Computed values

Th2Ge2SiTe (Ama2) by r²SCAN -> ρλ figure of merit 64.0 10⁻¹⁶ Ω m², minimum ρλ over the transport axes 34.5 10⁻¹⁶ Ω m², highest ρλ among the transport axes 392.5 10⁻¹⁶ Ω m², degree of current spin polarization (negative when minority-spin dominated) 0.00 %
Ba₇Cu₂Bi (#100) by r2SCAN+rVV10 -> V/N 45.5 Å^3/atom
Li3Sr4Mg3Ga4Al6N15 (P1) by r²SCAN -> formation energy -1.03 eV per atom
NiPd₅ (#123), interstitial hydrogen atom by r²SCAN -> binding energy of a single interstitial H atom 0.09 eV, ΔV on adding one H atom 4.9 Å³, change in total cell magnetisation on addition of one hydrogen atom -0.99 μB, loss of net moment upon insertion of a single hydrogen atom 0.99 μB
Al₅Mo₇N₁₄ (#8), dilute limit of O doping by r²SCAN -> relaxation volume of O on the N site 1.0 Å³
ordered Sn₀.₇₅Ge₀.₂₅HPO₃ (#1) by r²SCAN -> magnetic moment per atom 0.00 Bohr magnetons per atom
ThB4O8 (Pnma) by HSE06 (on a learned potential's structures, which DFT didn't relax again where its forces were small, with any size correction from that potential's own relaxations, and in HSE06's lattice) -> HSE06 hybrid-functional diffusion barrier of oxygen vacancies along the easiest route 1.00 eV
ThHf2N4 (Pnma) by HSE06 -> theoretical band gap E_g 1.03 eV